| crystal | symmetry | theory | result |
|---|---|---|---|
| HgCoV2O7 | C2, #5 | r2SCAN+U | ΔE to next VB (same spin) 0.13 eV |
| Cd2NiF6 | P4_2/mnm, #136 | r2SCAN+U | ΔE to next VB (same spin) 0.03 eV |
| Rb3CdPu2O9 | Cm, #8 | DFT (r2SCAN) | ΔE to next VB (same spin) 0.68 eV |
| Tl2PbCuF6 | P-1, #2 | DFT (r2SCAN) | ΔE to next VB (same spin) 0.58 eV |
| KCmSiS4 | P2_1, #4 | r2SCAN+rVV10 | ΔE to next VB (same spin) 0.05 eV |
| MnSc2S4 | Fd-3m | DFT (r2SCAN) | ΔE to next VB (same spin) 0.00 eV |
| V2Br5Cl | P1, #1 | r2SCAN+U+rVV10 | ΔE to next VB (same spin) 0.02 eV |
| CsTlTcCl6 | P-31c, #163 | r2SCAN+rVV10 | ΔE to next VB (same spin) 0.00 eV |
| BaCaCuO3 | C2/m, #12 | DFT (r2SCAN) | ΔE to next VB (same spin) 0.00 eV |
| Mn2Ti3O8 | C2/m, #12 | r2SCAN+U | ΔE to next VB (same spin) 0.28 eV |
| Bi2MnSe4 | C2/m, #12 | r2SCAN+rVV10 | ΔE to next VB (same spin) 0.11 eV |
| Na2MnHf2Se6 | C2/m, #12 | r2SCAN+rVV10 | ΔE to next VB (same spin) 0.08 eV |
| AgFe2F8 | C2/m, #12 | r2SCAN+U | ΔE to next VB (same spin) 0.25 eV |
| VWO4 | P-1 | r2SCAN+U | ΔE to next VB (same spin) 0.12 eV |
| NiGaCrO4 | P4122 | r2SCAN+U | ΔE to next VB (same spin) 0.00 eV |
| Ca2MnTaO6 | P21/m | r2SCAN+U | ΔE to next VB (same spin) 0.00 eV |
| Na5MnZr2F15 | Cmcm, #63 | r2SCAN+U | ΔE to next VB (same spin) 0.50 eV |
| Na2InCrO4 | P2/m, #10 | r2SCAN+U | ΔE to next VB (same spin) 0.00 eV |
| KCuPuSe3 | Cmcm, #63 | r2SCAN+rVV10 | ΔE to next VB (same spin) 0.15 eV |
| Sr2MnHfO6 | P4/mmm, #123 | r2SCAN+U | ΔE to next VB (same spin) 0.01 eV |
| Sr2NiPdO5 | Cmc2_1, #36 | r2SCAN+U | ΔE to next VB (same spin) 0.20 eV |
| Ba4Ru3O10 | Cmce, #64 | DFT (r2SCAN) | ΔE to next VB (same spin) 0.00 eV |
| Ag2PdF5 | C2/c, #15 | DFT (r2SCAN) | ΔE to next VB (same spin) 0.28 eV |
| Cs3KMn2Br8 | P-3m1, #164 | r2SCAN+U+rVV10 | ΔE to next VB (same spin) 0.00 eV |
| MnGa2Se3S | P1, #1 | DFT (r2SCAN) | ΔE to next VB (same spin) 0.11 eV |
| Ca2BiMnO6 | P2_1/m, #11 | r2SCAN+U | ΔE to next VB (same spin) 0.21 eV |
| K3MoF7 | Cm, #8 | r2SCAN+U | ΔE to next VB (same spin) 0.00 eV; energy offset to the valence-band maximum of the other spin channel 2.22 eV |
| Tl2ZnMnF6 | Fm-3m, #225 | r2SCAN+U | ΔE to next VB (same spin) 0.31 eV |
| Cs2MgNiCl6 | P-3m1, #164 | r2SCAN+U+rVV10 | ΔE to next VB (same spin) 0.06 eV |
| NaCuPd2F8 | P-1, #2 | DFT (r2SCAN) | ΔE to next VB (same spin) 0.29 eV |
| CuPtTaO6 | P4_2nm, #102 | DFT (r2SCAN) | ΔE to next VB (same spin) 0.00 eV |
| CaCo2O4 | Cmcm, #63 | r2SCAN+U | ΔE to next VB (same spin) 0.00 eV |